Computed values

LiRhIn2 in Fm-3m by r2SCAN (remark: not checked against measurements) -> In p contribution to the projected density of states at the Fermi level 49 %, In d contribution to the projected density of states at the Fermi level 1 %
A15 Mo3Ir by r2SCAN (remark: not checked against measurements; the lattice has imaginary phonons at 295 K in one or more functionals) -> Mo s-orbital share of the PDOS at E_F 3 %, Mo p contribution to the projected density of states at the Fermi level 2 %, Mo d contribution to the projected density of states at the Fermi level 70 %, Ir d contribution to the projected density of states at the Fermi level 25 %
Cd2 Lu1 in P6/mmm by r2SCAN (remark: not checked against measurements; the lattice has imaginary phonons at 295 K in one or more functionals) -> Lu s-orbital share of the PDOS at E_F 3 %, Lu p contribution to the projected density of states at the Fermi level 4 %, Lu d contribution to the projected density of states at the Fermi level 69 %, Cd s-orbital share of the PDOS at E_F 3 %, Cd p contribution to the projected density of states at the Fermi level 19 %, Cd d contribution to the projected density of states at the Fermi level 2 %
Al3 Pt2 in P-3m1 by r2SCAN (remark: not checked against measurements) -> Al s-orbital share of the PDOS at E_F 8 %, Al p contribution to the projected density of states at the Fermi level 55 %, Al d contribution to the projected density of states at the Fermi level 1 %, Pt s-orbital share of the PDOS at E_F 4 %, Pt p contribution to the projected density of states at the Fermi level 9 %, Pt d contribution to the projected density of states at the Fermi level 24 %
Nb2AlC MAX phase by r2SCAN (remark: not checked against measurements) -> Al p contribution to the projected density of states at the Fermi level 6 %, Al d contribution to the projected density of states at the Fermi level 1 %, Nb s-orbital share of the PDOS at E_F 1 %, Nb p contribution to the projected density of states at the Fermi level 1 %, Nb d contribution to the projected density of states at the Fermi level 87 %, C p contribution to the projected density of states at the Fermi level 4 %
WC-type molybdenum phosphide by r2SCAN (remark: not checked against measurements) -> Mo p contribution to the projected density of states at the Fermi level 1 %, Mo d contribution to the projected density of states at the Fermi level 86 %, P s-orbital share of the PDOS at E_F 1 %, P p contribution to the projected density of states at the Fermi level 10 %, P d contribution to the projected density of states at the Fermi level 2 %
face-centered cubic lithium metal by r2SCAN (remark: not checked against measurements) -> Li s-orbital share of the PDOS at E_F 64 %, Li p contribution to the projected density of states at the Fermi level 36 %
Cu2 Sc1 Si2 in I4/mmm by r2SCAN (remark: not checked against measurements) -> Sc s-orbital share of the PDOS at E_F 1 %, Sc p contribution to the projected density of states at the Fermi level 1 %, Sc d contribution to the projected density of states at the Fermi level 44 %, Si s-orbital share of the PDOS at E_F 1 %, Si p contribution to the projected density of states at the Fermi level 31 %, Si d contribution to the projected density of states at the Fermi level 1 %